{"formula": "Sc2SnTe4", "sg": "R-3m", "xc": "r2SCAN+rVV10", "remark": "doubtful: it includes the strain energy of another functional's geometry", "relative energy vs. the I-4m2 polymorph [meV per atom]": 539.2}